We ran DFT (PBEsol) on TaVTiC3 [Imm2] and found that its volume is 9.9 Å³/atom.
We ran r2SCAN+D3(BJ)-ATM on SrBaI2Cl2 [R3m] and found that its energy of formation is -2.52 eV/atom.
When Cs2SiCl5Br [I4mm] is calculated with r2SCAN meta-GGA, the mean electron mass is 0.64 m_e.
We ran G0W0+BSE on MgBi2F8 [C2/m] and found that its binding energy of the lowest direct exciton is 1.553 eV, its energy of the lowest bright exciton is 6.969 eV and its refractive index at 589 nm with excitons is 1.666.
When Nb3Ru6MnFe2 [Immm] is calculated with DFT (PBEsol), the Poisson's ratio (Hill average) is 0.321, the longitudinal speed of sound in a polycrystal is 6.040 km/s, the transverse speed of sound in a polycrystal is 3.098 km/s and the elastic Debye temperature is 426.4 K.
When Rh2ZnIn [P4/mmm] (+2% biaxial strain in the (110) plane) is calculated with r2SCAN meta-GGA, the density of states within about 0.2 eV of the Fermi level is 0.325 states/eV per atom, the mean Fermi velocity is 6.201 10⁵ m/s, the energy relative to the unstrained cell is 11.33 meV/atom and the mean in-plane stress, positive in tension is 5.812 GPa.
When Sn2GeSi5 [P3m1] (-0.8% biaxial strain in the (0001) plane) is calculated with r2SCAN meta-GGA, the strain normal to the (0001) plane is 0.273 %.
We ran DFT-LDA on Cd3AuCa [I4mm] and found that its density of states within about 0.2 eV of the Fermi level is 0.508 states/eV per atom.